Calculations on the gas-phase ion-pair formation e⁻ + B(SiMe3)Cl2 → BCl2⁻ + SiMe3⁺ + e⁻ with ωB97M-V//ωB97X-D3(BJ) (remark: not checked against measurements) yield a thermochemical threshold energy at 0 K of 8.57 eV. Calculations on N<sub>2</sub>O adsorbed on a freestanding MoS<sub>2</sub> monolayer with one S vacancy per 16 top-layer S sites (intact molecule, surface coverage 0.72 nm^-2) with RPBE-D3//r²SCAN+rVV10 (remark: not checked against measurements; at best metastable, as a reacted form is lower in r2SCAN+rVV10) yield an adsorption energy (negative if bound) of -1.51 eV. With ωB97M-V//ωB97X-D3(BJ), we obtain for the gas-phase ligand exchange Ir(acac)(cod) + AlH3 → IrH(cod) + AlH2(acac) (acac: acetylacetonate, cod: 1,5-cyclooctadiene) a Eckart tunneling factor at the highest transition state (100 °C) of 1, a Eckart tunneling factor at the highest transition state (200 °C) of 1, a Eckart tunneling factor at the highest transition state (300 °C) of 1 and a Eckart tunneling factor at the highest transition state (400 °C) of 1. With rev-vdW-DF2, we obtain for an interstitial O atom beneath the Ir(111) surface (adsorbate density 5.2 O nm⁻² (3/cell), lowest-energy position of the weakest-bound atom for depths from 2.15 to 4.3 Å, remaining adsorbates on the surface) a height of O above the clean surface's top atoms of -3.64 Å, a distance from O to the nearest Ir of 1.95 Å, a distance from O to the nearest other O of the layer of 5.33 Å and a Bader charge of O of -0.85 e.